compound, theory, remark, result
cubic GeTe (100)/NdS2 (100) heterostructure, r2SCAN+rVV10 with HSE06 band edges, 4f levels left out, band offset VBM(GeTe) − VBM(NdS2) 1.10 eV; band offset CBM(GeTe) − CBM(NdS2) 0.366 eV
Ge (111)/Y2SiO5 (10-1) stack, r2SCAN+rVV10, -, work of separation 1.05 J/m^2; shortest film–substrate distance 1.89 Å; potential step due to the interface dipole 1.12 eV
Ag (110)/ZnSiAs2 (101) stack, r2SCAN+rVV10, -, shortest film–substrate distance 2.54 Å; potential step due to the interface dipole -0.572 eV
film of Au (111) on orthorhombic perovskite-type YAlO3 (010), r2SCAN+rVV10, -, interfacial distance 1.80 Å
ZnSe (110)/CuInS2 (110) heterostructure, r2SCAN+rVV10 with HSE06 band edges, -, band offset VBM(ZnSe) − VBM(CuInS2) -0.362 eV; band offset CBM(ZnSe) − CBM(CuInS2) 0.791 eV
MgSe2 (110)/hexagonal MoTe2 (0001) heterostructure, r2SCAN+rVV10 with HSE06 band edges, -, band offset VBM(MgSe2) − VBM(MoTe2) -0.714 eV; band offset CBM(MgSe2) − CBM(MoTe2) 0.743 eV
I4/mmm MoSi2(001) on C2/m In2Si2O7(010), r2SCAN+rVV10, -, shortest film–substrate distance 1.73 Å; potential step due to the interface dipole 1.11 eV
"ScAs (100) on Sr2TiO4 (001), lattice match 2", r2SCAN+rVV10 with HSE06 band edges, this method failed a lab check: a barrier's change between two metals on one substrate, electron barrier height 0.358 eV; hole barrier height 3.18 eV
Sb2Te3 (0001)/SrF2 (111) stack, r2SCAN+rVV10, -, work of separation 0.258 J/m^2; shortest film–substrate distance 3.73 Å; potential step due to the interface dipole -0.0652 eV
"β-Al1.5In0.25Ga0.25O3/β-AlGaO3 heterostructure, coherently strained to (010)-oriented β-AlGaO3", a dielectric-dependent hybrid + SOC, this method failed a lab check: barrier for holes, band offset VBM(β-Al1.5In0.25Ga0.25O3) − VBM(β-AlGaO3) -0.164 eV
BaTiF6 (10-10)/ferroelectric orthorhombic HfO2 (100) heterostructure, r2SCAN+rVV10 with HSE06 band edges, -, band offset VBM(BaTiF6) − VBM(HfO2) -2.55 eV; band offset CBM(BaTiF6) − CBM(HfO2) -1.95 eV
cubic CdS (110)/Sb2Se3 (100) stack, r2SCAN+rVV10, -, work of separation 0.360 J/m^2; shortest film–substrate distance 3.09 Å; potential step due to the interface dipole 0.644 eV
"Pt (111) on CdAs2 (100), lattice match 2", r2SCAN+rVV10 with HSE06 band edges, this method failed a lab check: a barrier's change between two metals on one substrate, electron barrier height 0.0828 eV; hole barrier height 0.827 eV
LaYO3 (100)/CuBr (100) stack, r2SCAN+rVV10, -, work of separation 0.729 J/m^2; shortest film–substrate distance 1.84 Å; potential step due to the interface dipole -1.44 eV
FePt (101)/Ti2GaC (0001) stack, r2SCAN+rVV10, -, work of separation 5.02 J/m^2; shortest film–substrate distance 2.56 Å
alpha-tantalum hemicarbide, r2SCAN, -, magnetization M 0.00 Bohr magnetons per atom